compound	space group	system	method	remark	result
low quartz (SiO₂)	-	P(Si), overall spin moment 1 μB when the defect charge is 0, 0 μB when it is -1, metastable arrangement when it is 0	HSE06 + one-dimensional multiphonon theory	one charge is never the lowest (negative U); one vibration describes it poorly; such values missed their lab check badly, and real capture can be far faster	direct multiphonon capture cross-section at 300 K (electron capture at charge 0) 4.2e-14 cm²; direct multiphonon capture cross-section at 150 K (electron capture at charge 0) 6.1e-14 cm²; direct multiphonon capture cross-section at 450 K (electron capture at charge 0) 3.2e-14 cm²; direct multiphonon capture coefficient at 300 K (electron capture at charge 0) 7e-07 cm³/s; activation energy of the capture cross-section near 300 K (electron capture at charge 0) -0.02 eV
wurtzite GaN	P6₃mc	Cd(Ga)-Si(Ga) pair, M_tot = 1 μ_B at q = +1, M_tot = 0 μ_B at q = 0	HSE06 + one-dimensional multiphonon theory	such values missed their lab check badly, and real capture can be far faster	direct multiphonon capture cross-section at 300 K (hole capture at charge 0) 1.8e-16 cm²; direct multiphonon capture cross-section at 150 K (hole capture at charge 0) 2.2e-16 cm²; direct multiphonon capture cross-section at 450 K (hole capture at charge 0) 1.7e-16 cm²; direct multiphonon capture coefficient at 300 K (hole capture at charge 0) 1.8e-09 cm³/s; activation energy of the capture cross-section near 300 K (hole capture at charge 0) 0.00 eV
diamond cubic Si	-	B(Si)-Zn(Si) pair, M_tot = 0 μ_B at q = -1, M_tot = 1 μ_B at q = -2	DD-r2SCAN + one-dimensional multiphonon theory with HSE06 coupling	the pair isn't bound at some charges; such values missed their lab check badly, and real capture can be far faster	direct multiphonon capture cross-section at 300 K (electron capture at charge -1) 1.3e-16 cm²
monoclinic HfO2	P21/c	N on O's site next to interstitial H, on the O site with 3 Hf neighbours at a mean 2.08 Å, net spin 1 μB at charge +3 and 0 μB at charge +2, in a metastable form at charge +3	HSE06 + one-dimensional multiphonon theory	it has rearranged away from the named sites; one charge is never the lowest (negative U); the pair isn't bound at some charges; the host also self-traps holes; the repulsion is overstated; such values missed their lab check badly, and real capture can be far faster	direct multiphonon capture cross-section at 300 K (hole capture at charge +2) 4.1e-21 cm²; direct multiphonon capture cross-section at 150 K (hole capture at charge +2) 2.8e-23 cm²; direct multiphonon capture cross-section at 450 K (hole capture at charge +2) 4.9e-20 cm²; direct multiphonon capture coefficient at 300 K (hole capture at charge +2) 2.7e-14 cm³/s; activation energy of the capture cross-section near 300 K (hole capture at charge +2) 0.17 eV
diamond-cubic Ge	Fd3̄m	Pt(Ge), M_tot = 1 μ_B at q = +1, M_tot = 0 μ_B at q = 0	HSE06 + one-dimensional multiphonon theory	the spin is unsure; from an extrapolated curve; other routes probably dominate; such values missed their lab check badly, and real capture can be far faster	direct multiphonon capture cross-section at 300 K (electron capture at charge +1) 4.6e-24 cm²; direct multiphonon capture cross-section at 450 K (electron capture at charge +1) 1.5e-21 cm²; direct multiphonon capture coefficient at 300 K (electron capture at charge +1) 1.2e-16 cm³/s
4H-SiC	-	Mo(Si), k configuration on the Si sublattice, M(q = +2) = 0 μ_B, M(q = +1) = 1 μ_B	HISS + one-dimensional multiphonon theory with HSE06 coupling	such values missed their lab check badly, and real capture can be far faster	direct multiphonon capture cross-section at 300 K (hole capture at charge +1) 3.2e-19 cm²
alpha-Al₂O₃	-	Se(O), overall spin moment 1 μB when the defect charge is +3, 0 μB when it is +2, metastable arrangement when it is +3	HISS + one-dimensional multiphonon theory with HSE06 coupling	one charge is never the lowest (negative U); the repulsion is overstated; such values missed their lab check badly, and real capture can be far faster	direct multiphonon capture cross-section at 300 K (hole capture at charge +2) 7.2e-20 cm²
InGaZnO₄	P2/m	V(Ga)-Hᵢ pair, ordered cation arrangement, net magnetization 1 μB (q = -1), 0 μB (q = -2)	r2SCAN + one-dimensional multiphonon theory with HSE06 coupling	one charge is never the lowest (negative U); from an extrapolated curve; near or past the s-wave limit, so it only shows fast capture; depends on where the coupling is taken; such values missed their lab check badly, and real capture can be far faster	direct multiphonon capture cross-section at 300 K (hole capture at charge -2) 4.7e-14 cm²
wurtzite AlN	P6₃mc	Ge(N), M_tot = 2 μ_B at q = +1, M_tot = 1 μ_B at q = 0	r2SCAN + one-dimensional multiphonon theory with HSE06 coupling	from an extrapolated curve; other routes probably dominate; depends on where the coupling is taken; such values missed their lab check badly, and real capture can be far faster	direct multiphonon capture cross-section at 300 K (hole capture at charge 0) 9.8e-20 cm²
β-Ga₂O₃	C2/m	V(Ga), gallium site having 4 oxygen neighbours, mean distance 1.84 Å, excess of spin-up over spin-down worth 3 μB at charge +2 and 2 μB at charge +1	HISS + one-dimensional multiphonon theory with HSE06 coupling	the same atoms are lower as another defect; the spin is unsure; the host also self-traps holes; the repulsion is overstated; such values missed their lab check badly, and real capture can be far faster	direct multiphonon capture cross-section at 300 K (hole capture at charge +1) 2.4e-20 cm²
HfSiO₄	I4₁/amd	V(Hf), overall spin moment 2 μB when the defect charge is +2, 1 μB when it is +1, metastable arrangement when it is +1	r2SCAN + one-dimensional multiphonon theory with HSE06 coupling	one charge would lose its carrier to a band; from an extrapolated curve; such values missed their lab check badly, and real capture can be far faster	direct multiphonon capture cross-section at 300 K (hole capture at charge +1) 8.5e-22 cm²
β-Si3N4	P63/m	Ir on Si's site, net spin 1 μB at charge -2 and 0 μB at charge -3, in a metastable form at charge -2	r2SCAN + one-dimensional multiphonon theory with HSE06 coupling	the spin is unsure; one vibration describes it poorly; the repulsion is overstated; depends on where the coupling is taken; such values missed their lab check badly, and real capture can be far faster	direct multiphonon capture cross-section at 300 K (electron capture at charge -2) 1.4e-19 cm²